Computed values

B6P (R-3m) by r2SCAN meta-GGA => highest zone-centre line's slope with pressure 6.24 cm⁻¹ per GPa, highest zone-centre line's Grüneisen parameter 1.21, highest Raman-active line's slope with pressure 6.24 cm⁻¹ per GPa, least Grüneisen parameter of a zone-centre line above 50 cm⁻¹ -0.09, bulk modulus under hydrostatic pressure 207 GPa, highest vibration at Γ, without the longitudinal shift 1061 cm⁻¹